Calculations on a substitutional P impurity at the Hf site in orthorhombic hafnium oxide (HfO2) in No. 29 with r²SCAN with HSE06 band edges (remark: this method missed its lab check) yield a highest stable defect charge state of 1 e and a minimum stable charge q_min of -1 e.
Calculations on interstitial W in zinc-blende GaAs in F-43m with r²SCAN with HSE06 band edges (remark: a lower state may be missing) yield a highest stable defect charge state of 2 e and a minimum stable charge q_min of 0.00 e.
Calculations on an interstitial Na atom in 1T-HfS2 in No. 164 with r²SCAN+rVV10 with HSE06 band edges (remark: a lower state may be missing) yield a highest stable defect charge state of 1 e and a minimum stable charge q_min of 0.00 e.
Calculations on a substitutional Sn impurity at the As site in indium arsenide (InAs) with r²SCAN+rVV10 with HSE06 band edges (remark: a lower state may be missing; this method missed its lab check) yield a highest stable defect charge state of 1 e.